{"formula": "RbCrSn2Cl8", "sg": "No. 2", "xc": "r²SCAN+U+rVV10", "electron effective mass me* along the c direction [m_0]": 3.5}
{"formula": "C41H35FeNP2", "sg": "No. 1", "xc": "r²SCAN+rVV10", "me* at 16° from the (010) plane normal [m_0]": 4.9, "me* at 20° from [101] [m_0]": 8.8, "me* at 16° from [10−1] [m_0]": 20}
{"formula": "Na2WS4", "sg": "I-42m", "xc": "r²SCAN+rVV10", "ab-plane effective electron mass [m_0]": 0.95, "electron effective mass me* along the c direction [m_0]": 0.58}
{"formula": "YB5O9", "sg": "No. 14", "xc": "r2SCAN", "electron effective mass along a direction 8° from [001] [m_0]": 2.4, "electron m* (∥ b) [m_0]": 4.5, "effective electron mass at 8° to the a* axis [m_0]": 12}
{"formula": "CrWO4", "sg": "No. 14", "xc": "r²SCAN+U", "electron effective mass along a direction 2° from [001] [m_0]": 0.41, "electron m* (∥ b) [m_0]": 0.83, "effective electron mass at 2° to the a* axis [m_0]": 2.1}
{"formula": "HgInUBr6", "sg": "P-31c", "xc": "r²SCAN+U", "ab-plane effective electron mass [m_0]": 13, "electron effective mass me* along the c direction [m_0]": 29}
{"formula": "CsAg2CuS2", "sg": "No. 12", "xc": "r²SCAN+rVV10", "electron m* (∥ b) [m_0]": 0.39, "me* at 13° from [10−1] [m_0]": 0.44, "me* at 12° from [101] [m_0]": 1.7}
{"formula": "Rb5NaAs2", "sg": "P63/mmc", "xc": "r²SCAN+rVV10", "ab-plane effective electron mass [m_0]": 0.17, "electron effective mass me* along the c direction [m_0]": 0.14}
{"formula": "Li6B4O9", "sg": "No. 14", "xc": "r2SCAN", "electron effective mass at 2° from the a axis [m_0]": 0.43, "electron m* (∥ b) [m_0]": 0.76, "electron mass 2° off the ab-plane normal [m_0]": 1.1}
{"formula": "Na3VOS3", "sg": "Pnma", "xc": "r2SCAN", "electron m* (∥ b) [m_0]": 2.8, "effective electron mass in the a direction [m_0]": 4.5}
{"formula": "TlCuCdS2", "sg": "No. 13", "xc": "r²SCAN+rVV10", "electron effective mass along a direction 9° from [001] [m_0]": 0.31, "electron m* (∥ b) [m_0]": 0.33, "effective electron mass at 9° to the a* axis [m_0]": 0.99}
{"formula": "Fr3PaS4", "sg": "No. 65", "xc": "r²SCAN+rVV10", "electron effective mass me* along the c direction [m_0]": 2.5, "effective electron mass in the a direction [m_0]": 7.1}
{"formula": "AgCrGeSe3", "sg": "Cmcm", "xc": "r2SCAN", "electron effective mass me* along the c direction [m_0]": 0.77, "electron m* (∥ b) [m_0]": 1.8, "effective electron mass in the a direction [m_0]": 2.1}
{"formula": "Li4Y3NpTe8", "sg": "R-3m", "xc": "r²SCAN+rVV10", "ab-plane effective electron mass [m_0]": 0.35, "electron effective mass me* along the c direction [m_0]": 0.52}
{"formula": "K2Sc2PaS6", "sg": "C2/m", "xc": "r²SCAN+rVV10", "electron effective mass at 12° from the a axis [m_0]": 1.1, "electron m* (∥ b) [m_0]": 1.6, "electron mass 12° off the ab-plane normal [m_0]": 1.8}
{"formula": "Na4ZnO3", "sg": "No. 9", "xc": "r2SCAN", "effective mass of electrons normal to the (100) plane [m_0]": 0.38, "electron m* (∥ b) [m_0]": 0.40, "electron effective mass me* along the c direction [m_0]": 0.41}